Zr2Ta3Ir (R-3m, No. 166) by PBEsol => density of states within about 0.2 eV of the Fermi level 0.481 states/eV per atom, shear modulus (Hill average) 80.53 GPa, Young's modulus (Hill average) 211.9 GPa, elastic constant C11 287.7 GPa, elastic constant C12 117.5 GPa, elastic constant C13 153.2 GPa